Simulation summary

wurtzite aluminum nitride, Ag(Al), orientation-averaged, defect charge +1, spin moment 3 μB, concentration 1·10²⁰ cm⁻³, neglecting scattering by free electrons and holes | PBEsol (partly with r²SCAN force constants) + T-matrix and Boltzmann transport (remark: the same calculation in r2SCAN missed its lab check on dopants that give free carriers; the defect's scattering is probably a little low; leaves out scattering by the defect's spin or reorientation; from a small supercell, whose images affect the defect strongly) | lattice thermal conductivity at 200 K: 148 W/(m K) | lattice thermal conductivity at 400 K: 92.2 W/(m K) | lattice thermal conductivity at 600 K: 67.9 W/(m K)
cassiterite (tin dioxide), Mgᵢ, defect charge +2, conc. 1E20 cm-3, w/o free-carrier scattering, directional avg. | r²SCAN + T-matrix and Boltzmann transport (remark: this method missed its lab check on dopants that give free carriers; the defect's scattering is probably a little low) | lattice thermal conductivity at 200 K: 46.8 W/(m K) | lattice thermal conductivity at 400 K: 24.7 W/(m K) | lattice thermal conductivity at 600 K: 17.0 W/(m K)